Calculated properties

With PBE+D3(BJ), we obtain for Bi4Sb3AsSe6Te6 [Pm] a formation energy referenced to the Cm phases of Bi2Sb2Se3Te3 and Bi2As2Se3Te3 of 2.264 meV/atom.